crystal & symmetry & system & method & remark & result \\
\hline
an interstitial O2 molecule in amorphous In-Ga-Zn oxide (In:Ga:Zn = 5:1:6) & - & at a site beside a void where it rests at charge 0 as a triplet O2 molecule, with O bonded to no metal, and O bonded to Zn at 2.32 Å & DD-PBE0 & a learned potential made the glass; not checked against measurements, and a related check on crystals missed; one site in one model; includes a lasting rearrangement of the glass & transition level below conduction band (-1/-2) 0.72 eV \\
Si(001) with an overlayer of SiO$_2$ (model 3) & - & Si atom (bonded to 3 Si at 2.30 to 2.42 Å; 2.5 Å from the defect's centre; 2.3 Å into the Si from the interface) at a Si vacancy with added 2 H (charge -1; spin moment 1 μB; 3.4 Å into the Si from the interface) in a stack & HSE06 ΔSCF & atoms' shifts narrowly missed their lab check; one small model of the interface; the mean of any spin-split line; the frozen core made Si's shifts 12% too large in test molecules & core-level Si 2p binding-energy shift (relative to the same atom without the defect) -1.04 eV \\
La–Pb pair (neutral atoms, isolated) & - & lowest electronic state found, relative to the separated-atom limit & scalar-relativistic Hartree-Fock & not checked against measurements; lacks spin-orbit coupling, which matters here & interaction energy (1.2 Å apart) 174.1 eV; interaction energy (1.3 Å apart) 119.9 eV; interaction energy (1.4 Å apart) 83.82 eV; interaction energy (1.5 Å apart) 59.19 eV; interaction energy (1.6 Å apart) 41.99 eV; interaction energy (1.8 Å apart) 20.86 eV \\
V_O defect in the interface region of a-HfO$_2$ on a-Al$_2$O$_3$ & - & 0.9 Å deep in a-Al$_2$O$_3$, measured from interface 1 & r2SCAN & one site in one model; shallow levels aren't counted; a lower structure may be missing & stable charge with the Fermi level at the VBM of amorphous HfO2 2 e; stable charge with the Fermi level at the CBM of amorphous HfO2 0.00 e \\
hafnon (hafnium(IV) silicate) & - & Au at the Hf position (Au$_\text{Hf}$) & r2SCAN & - & distance from the Au atom to its nearest neighbour, O (charge -1) 2.05 Å; displacement of the Au atom from the lattice site (charge -1) 0.07 Å; distance from the Au atom to its nearest neighbour, O (charge -2) 2.18 Å; displacement of the Au atom from the lattice site (charge -2) 0.01 Å; distance from the Au atom to its nearest neighbour, O (charge -3) 2.27 Å; displacement of the Au atom from the lattice site (charge -3) 0.02 Å \\
aminated monoclinic HfO2(001), with 3.8 bridging NH2 and 3.8 bridging OH per nm² & - & band of the rock of NH2 bonded to two Hf (3 modes per cell) at the reacting site before the step N-H* + HfCl4 → N-HfCl3* + HCl, 1.1 nm² cell & r2SCAN+rVV10 & not checked against measurements & infrared intensity (per cell, field normal to the surface) 2.2 km/mol \\
hydroxylated α-cristobalite SiO$_2$(101) with 4.9 single silanols per nm² & - & reaction O-ZnMe* + H → O-Zn(CH2)* + H2 (hydrogen abstraction by a radical; following O-H* + ZnMe2 → O-ZnMe* + CH4; the grafted Zn is bonded to one O of the surface), 1.63 nm² supercell & HSE06-D3(BJ)//r2SCAN+rVV10 & not checked against measurements & adsorption energy before reaction (negative if bound) -0.03 eV; reaction energy (from the separated reactants to the separated products) 0.05 eV; reaction energy (from the separated reactants to the adsorbed products, before desorption) -0.06 eV; desorption energy of the gaseous product 0.11 eV \\
A-type lanthanum(III) oxide & - & O vacancy defect next to Zr at the La position (Vac$_\text{O}$–Zr$_\text{La}$), charge 0, spin 1/2, on the O site with 4 La at a mean 2.39 Å, about Cs symmetry, nucleus: Zr with 4 O at 2.06 to 2.24 Å, part of the defect and with the most spin & PBEsol on HSE06 geometries & this charge is never the stable one & net spin on the atom (in its Voronoi cell) 0.153 electrons \\
antimonselite (antimony(III) selenide) & - & K in an interstitial position (K$_\text{i}$) & HSE06 & this charge state isn't settled & distance from the K atom to its nearest neighbour, Se (charge -1) 3.01 Å \\
outward diffusion of C at the Si-terminated MnP-type RhSi(011) surface & - & axes b < a < c, 1.3 C atoms/nm², from its most stable site 2.15 to 4.3 Å deep to that up to 2.15 Å deep & rev-vdW-DF2 & not checked against measurements; a whole plane shifted sideways, so it may depend on the slab's size & overall barrier (without zero-point energy) 1.14 eV; zero-point correction to the barrier -0.05 eV; rate prefactor (300 °C) 1e+13 s⁻¹ \\
a single Rh adatom on Mo(211) & - & - & transition-state theory on r2SCAN+rVV10 & this method missed its lab check on barriers; the program warned about an electronic state; the slab's magnetism may be an artefact & rate per path of hopping in the second easiest direction (25 °C) 7.8e-16 s⁻¹; rate per path of hopping in the second easiest direction (100 °C) 2.4e-10 s⁻¹; rate per path of hopping in the second easiest direction (250 °C) 0.00041 s⁻¹; rate per path of hopping in the second easiest direction (400 °C) 1.2 s⁻¹ \\
an O vacancy near the interface of SiO2 on GaN(1-100) & - & 0.7 Å into the amorphous SiO2 from interface 1, total charge +2, reaction: H in the O vacancy + H on a nearby anion → the vacancy + H2 & r2SCAN + harmonic transition-state theory & one path at one site in one model; the H2 is bound to the site; only H's modes are counted, with one too many at the saddle; no tunnelling; not checked against measurements & kinetic isotope effect on the forward rate, hydrogen over deuterium (at 125 °C) 1.3; kinetic isotope effect on the forward rate, hydrogen over deuterium (at 400 °C) 1.2; kinetic isotope effect on the reverse rate, hydrogen over deuterium (at 125 °C) 0.7; kinetic isotope effect on the reverse rate, hydrogen over deuterium (at 400 °C) 0.8 \\
Co(CO)$_3$(NO) adsorbed on a silicon-terminated CoSi$_2$(111) slab precovered with 5.4 cobalt atoms per nm² & - & supercell area of 1.12 nm² & rev-vdW-DF2 & this method missed its lab check on clean surfaces; an adsorbed state may be short-lived; it may split as it lands; it binds differently on the clean surface & change in adsorption energy from the clean surface (positive if weaker) -2.39 eV \\
moly disilicide & I4/mmm & F in an interstitial position (F$_\text{i}$), F incorporated from HF with loss of H$_2$, at its preferred site coordinated to 1 Si and 1 Mo & r2SCAN & not checked against measurements & solution energy (without zero-point energy) 5.16 eV; solution energy (with zero-point energy) 5.12 eV \\
GaAlSb$_2$ & P-4m2 & C at the Al position (C$_\text{Al}$), chemically ordered alloy & r2SCAN+rVV10 with HSE06 band edges & this method missed its lab check & highest stable charge 1 e \\
the transition state of the gas-phase oxidative addition Ir(CH2CHCH2)(CO)2 + SiH4 → IrH(CH2CHCH2)(SiH3)(CO)2 & - & singlet path & ωB97X-D3(BJ) & - & Si-H distance (breaking bond) 1.49 Å; Si-H Mayer bond order (breaking bond) 0.88; Ir-Si distance (forming bond) 3.20 Å; Ir-Si Mayer bond order (forming bond) 0.13; Ir-H distance (forming bond) 2.40 Å; Ir-H Mayer bond order (forming bond) 0.06 \\